First-principles data

ordered Hf0.5Zr0.5O2 (Pc), Mg-H pair (Mg(Hf)–H(i)), polar orthorhombic phase, Hf and Zr in alternate (001) planes, charge 0, spin 1/2, about C1 symmetry, nucleus: H with 1 O at 0.98 Å, 1 Mg at 2.14 Å and 1 Zr at 2.54 Å, part of the defect, 2.98 Å from the atom with the most spin by HSE06 (remark: this charge is never the stable one) => eigenvalue of A(¹H) closest to zero -2.16 MHz, middle principal ¹H HFC value by magnitude -3.05 MHz, largest-magnitude eigenvalue of A(¹H) 4.46 MHz